Calculated properties

hexagonal lanthanum oxide, H(i)-V(O) pair, charge -2, spin 3/2, on the O site with 4 La at a mean 2.39 Å, about C3v symmetry, nucleus: La with 7 O at 2.35 to 2.86 Å and 1 H at 2.44 Å, 6.07 Å from the atom with the most spin
functional: PBEsol on HSE06 geometries
remark: hardly checked against measurements for such a metal; the ground state is unsure; the orbital term is left out, and may be large; the isotropic part lacks core polarization
A_iso(¹³⁹La): 11.5 MHz
lanthanum-139 axial hyperfine parameter b (with A∥ = a + 2b): 1.89 MHz